Simulation summary

AlNi2Zr2Sb [I-42d] was studied in GAM, where its V/N equals 18 Å³ per atom.
Within r2SCAN meta-GGA, NiCoW2 [Pmm2] (at the lattice parameters of W2RuNi) is found to have a mean density of states in a window of roughly ±0.2 eV centred on E_F of 0.731 states/eV per atom and a Fermi-surface average of v_F of 3.675 10⁵ m/s.
ordered AlP0.75As0.25 [P-4m2] was studied in r2SCAN meta-GGA, where its V/N equals 21 Å³ per atom.
Within rVV10, HfTeH2 [R-3m] is found to have an elastic modulus C44 of 8.94 GPa and a Poisson's ratio (Hill) of 0.278.